Simulation summary

hydroxylated wurtzite-structure ZnO(0001) with 5.6 bridging OH per nm², following replacement of 3.7 OH per nm² with F, reaction OH(surface) + 1/2 F2(g) → F(surface) + 1/2 O2(g) + 1/2 H2(g), surface unit cell of 1.08 nm² by rev-vdW-DF2//r2SCAN+rVV10 (remark: not checked against measurements; the polar slab has an unscreened field) => coverage-averaged reaction energy, 0 → this coverage -0.66 eV